First-principles data

SiH$_{3}$I adsorbed on the Si/Ti-terminated Ti$_{5}$Si$_{3}$(0001) surface was studied in detailed balance with unit sticking on rev-vdW-DF2 (remark: this method missed its lab check on binding energies; the program warned about an electronic state; an adsorbate has partly split), where its log10 of the desorption rate constant in s⁻¹ (200 °C) equals -13.3, its log10 of the desorption rate constant in s⁻¹ (300 °C) equals -8.1 and its log10 of the desorption rate constant in s⁻¹ (400 °C) equals -4.4.
Within LDA on r2SCAN+rVV10 geometries, a freestanding (111)-oriented ZrO$_{2}$ thin film 5 cation layers thick, cut from the ferroelectric orthorhombic Pca2_1 phase (polar axis along c, 6 H$_{2}$O adsorbed on each surface per 46 Å² cell) (remark: not checked against measurements; includes the effect of the field from its faces' net charge) is found to have an excess energy per surface area (mean of both faces, relative to the crystal and free H2O at 0 K) of -1.273 J/m² and an energy relative to the bulk monoclinic (P21/c) phase and free H2O at 0 K of -323.5 meV per cation.
Within PBE0-D3(BJ), the gas-phase reaction TaBr5 + H2S → TaBr4(SH) + HBr (remark: not checked against measurements; the saddle lies below the separated products; the barrier from the reactants' complex may be much higher) is found to have an activation enthalpy at 298 K (one step, from separated reactants) of 13.0 kJ/mol and an activation entropy at 298 K and 1 bar (one step, from separated reactants) of -152 J/(mol K).
Mo(OH)(a) → MoO(a) + H(a) on the Si-terminated (110) face of Mo$_{3}$Si was studied in r2SCAN+rVV10//rev-vdW-DF2 (remark: this method puts whole depositions too far uphill), where its reaction energy (each species adsorbed separately) equals -0.01 eV.
one Ir atom on free-standing graphene with a single C vacancy, at 2% biaxial tension was studied in r2SCAN+rVV10 (remark: this method missed its lab check; the saddle is unconfirmed), where its energy relative to the free atom (at the transition state for passing through) equals -7.32 eV, its energy relative to bulk Ir (at the transition state for passing through) equals 0.26 eV and its energy relative to an adatom on the pristine sheet (at the transition state for passing through) equals -5.97 eV.
Within transition-state theory on r2SCAN+rVV10, the reaction O-Hf(OMe)3* + H2O + H2O → O-Hf(OH)(OMe)2* + MeOH + H2O (co-reactant's ligand exchange; following O-H* + Hf(OMe)4 → O-Hf(OMe)3* + MeOH; the grafted Hf is bonded to one O and one OH of the surface) on α-cristobalite SiO2(101) with 4.9 single silanols per nm² (1.63 nm² cell) (remark: this method missed its lab check on barriers; a lower path may exist; the products lie above the transition state) is found to have a log10 of the rate constant of crossing the barrier in s⁻¹ (from the adsorbed state, 100 °C) of 7.5, a log10 of the rate constant of crossing the barrier in s⁻¹ (from the adsorbed state, 200 °C) of 8.6, a log10 of the rate constant of crossing the barrier in s⁻¹ (from the adsorbed state, 300 °C) of 9.4 and a log10 of the rate constant of crossing the barrier in s⁻¹ (from the adsorbed state, 400 °C) of 9.9.
Within harmonic transition-state theory on RPBE//rev-vdW-DF2, the reaction Cu(hfac)(vtms)* → Cu(vtms)* + hfac* on Al-terminated θ-CuAl2(001) precovered with 21.9 Cu per nm² (1.83 nm² cell, hfac: hexafluoroacetylacetonate, vtms: vinyltrimethylsilane, SiC5H12) (remark: the surface itself rearranges; the layer rearranges into a lower form than its reference; it may split as it lands; the saddle has no imaginary mode on a rigid slab; counts from the reactant's rearranged layer; the layer is metastable; may be too fast, as any rise to the separated fragments isn't counted; the reactant is unbound in this method, so this means little) is found to have a log10 of the forward rate constant in s⁻¹ (200 °C) of 12.8, a log10 of the forward rate constant in s⁻¹ (300 °C) of 12.7 and a log10 of the forward rate constant in s⁻¹ (400 °C) of 12.7.
the silyl-transfer reaction MoCl$_{4}$ + SiHCl$_{3}$ → Mo(SiCl$_{3}$)Cl$_{3}$ + HCl in the gas phase was studied in CCSD(T)//ωB97X-D3(BJ) (remark: not checked against measurements), where its reaction enthalpy at 298 K equals 66.2 kJ/mol.
An Al antisite on the Au site in AlAu in P2$_{1}$/m (Au site at Wyckoff position 2e, nearest neighbor is Al at 2.61 Å, cell angle β = 92°) was studied in LAK + defect scattering theory (remark: not checked against measurements), where its residual resistivity in the dilute limit (averaged over directions) equals 7.48 μΩ cm per at.%.
Within PBEsol on r2SCAN+rVV10 geometries, a short-circuited IrAl(110)/ZrO$_{2}$(001)/IrAl(110) capacitor with a ferroelectric Pca2_1 film (single-domain film of 8 cation layers, sharp interfaces, IrAl (CsCl structure) strained to the film lattice, P relative to cubic fluorite) (remark: the same calculation in HSE06 missed its lab check; sensitive to the k-mesh) is found to have an electron barrier (interface that the polarization points away from) of 1.65 eV, an electron barrier (interface that the polarization points toward) of 1.76 eV, a hole barrier (interface that the polarization points away from) of 2.21 eV and a hole barrier (interface that the polarization points toward) of 2.09 eV.
Within HSE06 on r2SCAN geometries, an O atom (bonded to 2 In and 1 Zn at 1.97 to 2.09 Å) in amorphous InGaZnO4 of low density (5.53 g/cm³) (defect-free, quenched sample 1) (remark: such values missed their lab check; a learned potential made the glass) is found to have a quadrupole coupling C_Q of ¹⁷O of 4.48 MHz.
Na on Ga's site in zinc-blende GaAs in F-43m (charge -2, no free-carrier scattering, 1e20 defects/cm³) was studied in PBEsol (partly with r2SCAN force constants) + T-matrix and Boltzmann transport (remark: the same calculation in r2SCAN missed its lab check on dopants that give free carriers; the defect's scattering is probably a little low; rough, as an atom is too loosely held to be harmonic), where its lattice thermal conductivity at 300 K (with only the defect's force-constant change) equals 15.7 W/(m K).
Within r2SCAN-D4/SMD//B3LYP-D4, the aqueous cleavage of the Si-Cl bond of Si(SiH3)3-Cl (a cluster model of silicon after a halogen's etch) by F⁻ (6 further explicit waters, etchant at 1 mol/L, associative path) (remark: this method missed its lab check; the change with temperature is unreliable; rough, as its top isn't a saddle) is found to have a log10 of the Eyring rate per bond in s⁻¹ (80 °C, 1 mol/L of etchant) of 5.3.
MeOH adsorbed on Si(100)-(2×1), with one Cl on each dimer atom (coverage 0.85 × 10¹⁴ cm⁻², molecular state) was studied in rev-vdW-DF2//r2SCAN+rVV10 (remark: not checked against measurements), where its adsorption energy (negative if bound) equals -0.18 eV.
Within r2SCAN on r2SCAN+rVV10 geometries, a C atom (in CO; bonded to O, and to 2 Ru of the surface) of reacted tricarbonyl(2,3-dimethylbutadiene)ruthenium (split into C8H10O2Ru (on Al and Ru) and CO (on Ru)) on clean RuAl(110) slab (at a coverage of 1.00/nm²) (remark: other products may be lower) is found to have a Bader charge of C (ground state) of 0.54 e, a Bader charge of C (with the core hole, counting its charge) of -0.13 e and an adsorbate's gain of Bader electrons with the core hole (which overstates the charge transfer) of 1.12.
Within DFT (r2SCAN), a Ga atom (bonded to 4 O; 3.55 Å from the defect) at an O vacancy holding one H (charge -1; as H on metal; the missing O was bonded to 1 In and 3 Ga; nearest metals In at 2.0 Å, Ga at 2.1 Å, Ga at 2.2 Å, Ga at 2.4 Å and Ga at 3.2 Å) in amorphous In-Ga-O with In:Ga = 1:2 (remark: such values missed their lab check; a learned potential made the glass; metals trap two of the electrons, and in HSE06 such forms are almost never as stable as charge +1) is found to have a quadrupole coupling C_Q of ⁷¹Ga of 16.5 MHz and a field-gradient asymmetry η of 0.84.